Computed values

According to PW6B95-D3(BJ)//ωB97X-D3(BJ), the pre-reactive complex for the protonolysis reaction RhCl2F + HF → RhClF2 + HCl in the gas phase (triplet) (remark: not checked against measurements) has an enthalpy relative to the separated reactants at 298 K of -39.6 kJ mol⁻¹. According to PW6B95-D3(BJ)//ωB97X-D3(BJ), an intermediate in the gas-phase formation of Ta(CH3)F4 and Ga(CH3)2F from TaF5 and Ga(CH3)3 via ligand exchange (singlet, with both the old and the new bonds) (remark: not checked against measurements) has an enthalpy relative to the separated reactants at 298 K of -60.1 kJ mol⁻¹. At the PBE0-D3(BJ)//ωB97X-D3(BJ) level, the reactant complex of the gas-phase insertion NiCl2 + SiF2 → Ni(SiClF2)Cl (triplet) (remark: not checked against measurements) shows an enthalpy relative to the separated reactants at 298 K of -61.6 kJ mol⁻¹. At the ωB97M-V//ωB97X-D3(BJ) level, the reactant complex (RC) of the oxidative addition IrCl3(g) + N2H4(g) → Ir(NH2)2Cl3(g) (triplet) (remark: not checked against measurements; strong spin-orbit coupling is left out) shows an enthalpy relative to the separated reactants at 298 K of -187.7 kJ mol⁻¹. At the r2SCAN-D4//ωB97X-D3(BJ) level, the product complex of the gas-phase protolysis NbCp(CO)4 + CH3OH → Nb(CH3O)(CO)4 + CpH (singlet) (remark: not checked against measurements) shows an enthalpy relative to the separated reactants at 298 K of 103.0 kJ mol⁻¹. At the r2SCAN-D4//ωB97X-D3(BJ) level, the reactant complex of the gas-phase protolysis Co(tmeda)Cl2 + (CH3)2NNH2 → Co(CH3N(CH3)NH)(tmeda)Cl + HCl (quartet; tmeda: tetramethylethylenediamine) (remark: not checked against measurements) shows an enthalpy relative to the separated reactants at 298 K of -60.6 kJ mol⁻¹. According to ωB97M-V//ωB97X-D3(BJ), an intermediate of the gas-phase ligand exchange Ru(EtCp)(dmpd) + AlCl3 → Ru(dmpd)Cl + Al(EtCp)Cl2 (singlet, with both the old and the new bonds; dmpd: 2,4-dimethylpentadienyl) (remark: not checked against measurements) has an enthalpy relative to the separated reactants at 298 K of 0.8 kJ mol⁻¹. According to PW6B95-D3(BJ)//ωB97X-D3(BJ), the product complex of the gas-phase ligand exchange Pt(CH3)2(cod) + Al(N(CH3)2)3 → Pt(N(CH3)2)(CH3)(cod) + Al(N(CH3)2)2(CH3) (singlet; cod: 1,5-cyclooctadiene) (remark: not checked against measurements) has an enthalpy relative to the separated reactants at 298 K of -50.9 kJ mol⁻¹. At the r2SCAN-D4//ωB97X-D3(BJ) level, the product complex of the gas-phase protolysis Ta(CH3O)5 + HI → Ta(CH3O)4I + CH3OH (singlet) (remark: not checked against measurements) shows an enthalpy relative to the separated reactants at 298 K of -90.7 kJ mol⁻¹. At the PW6B95-D3(BJ)//ωB97X-D3(BJ) level, the pre-reaction complex of the gas-phase protolysis WBr5 + (CH3)3CNH2 → W((CH3)3CNH)Br4 + HBr (doublet) (remark: not checked against measurements; strong spin-orbit coupling is left out) shows an enthalpy relative to the separated reactants at 298 K of -119.7 kJ mol⁻¹. At the PW6B95-D3(BJ)//ωB97X-D3(BJ) level, the reactant complex of the gas-phase protolysis Cu(P(CH3)3)(acac) + HCl → Cu(P(CH3)3)Cl + Hacac (singlet; Hacac: acetylacetone (enol), acac: acetylacetonate) (remark: not checked against measurements) shows an enthalpy relative to the separated reactants at 298 K of -55.2 kJ mol⁻¹. According to r2SCAN-D4//ωB97X-D3(BJ), an intermediate of the gas-phase ligand exchange NbH3Cp2 + AlH3 → NbH4Cp + AlH2Cp (singlet, with both the old and the new bonds) (remark: not checked against measurements) has an enthalpy relative to the separated reactants at 298 K of -7.3 kJ mol⁻¹. According to ωB97M-V//ωB97X-D3(BJ), an intermediate of the gas-phase ligand exchange RhF6 + SiH2I2 → RhF5I + SiH2FI (quartet, whose only reacting bonds are the old Rh-F and the new Si-F) (remark: not checked against measurements) has an enthalpy relative to the separated reactants at 298 K of -344.7 kJ mol⁻¹. At the r2SCAN-D4//ωB97X-D3(BJ) level, the reactant complex of the gas-phase protolysis MoO2(NH2)Cl + NH3 → MoO2(NH2)2 + HCl (singlet) (remark: not checked against measurements) shows an enthalpy relative to the separated reactants at 298 K of -56.5 kJ mol⁻¹. At the ωB97M-V//ωB97X-D3(BJ) (ωB97X-V for some structures) level, the reactant complex of the gas-phase silylation Ni(acac)2 + SiH2Cl2 → Ni(SiHCl2)(acac) + Hacac (triplet; Hacac: acetylacetone (enol), acac: acetylacetonate) (remark: not checked against measurements; a ground state's spin is unsure) shows an enthalpy relative to the separated reactants at 298 K of -35.0 kJ mol⁻¹. At the PW6B95-D3(BJ)//ωB97X-D3(BJ) level, the reactant complex of the gas-phase reaction Ru(C2H5)Cp(CO)2 + C6H5OH → Ru(OC6H5)Cp(CO)2 + C2H6 (singlet; second reactant: a molecular model of a phenolic hydroxyl; surface modeled: an oxidised carbon mask, or a resist) (remark: not checked against measurements) shows an enthalpy relative to the separated reactants at 298 K of -25.4 kJ mol⁻¹.